Simulation summary

r²SCAN predicts that orthorhombic MgPt5 (space group No. 65) has an absorption of a small sphere in water (400 to 700 nm) of 12 μm²/μm³ and an absorption of a small sphere in water (700 to 1350 nm) of 2.8 μm²/μm³.

r2SCAN+rVV10 predicts that Cs2LaYSe4 (space group P2/m) has a mean Bader charge (Cs) of 0.77 e, a mean Bader charge (La) of 1.85 e, a mean Bader charge (Y) of 1.99 e and a mean Bader charge (Se) of -1.35 e.